PBEsol predicts that In migration along the fcc Ir Σ11 (113)[1-10] symmetric tilt GB (remark: the same calculation in r2SCAN missed its lab check) has an energy of the substitutional In above the most stable state of In there of 0.00 eV and an energy of the pair of substitutional In and a vacancy on Ir sites above the most stable state of In there of 0.77 eV.